Calculated properties

crystal	theory	remark	result
bond scission of adsorbed CH3CH2CH2CH3 that gives CH3CH2CH2CH2* and H* on rhodium (100)	harmonic transition-state theory on RPBE//rev-vdW-DF2	the reactant is unbound in this method, so this means little	log10 of the forward rate constant in s⁻¹ (200 °C) 6.0; log10 of the forward rate constant in s⁻¹ (300 °C) 7.1; log10 of the forward rate constant in s⁻¹ (400 °C) 7.8
bond scission of adsorbed CHCCCHCCHO that gives CHCCCHCCO* and H* on iridium (100)	harmonic transition-state theory on rev-vdW-DF2	this method missed its lab check on barriers	log10 of the forward rate constant in s⁻¹ (200 °C) 8.2; log10 of the forward rate constant in s⁻¹ (300 °C) 9.2; log10 of the forward rate constant in s⁻¹ (400 °C) 9.9; log10 of the backward rate constant in s⁻¹ (300 °C, per site at unit coverages) 6.3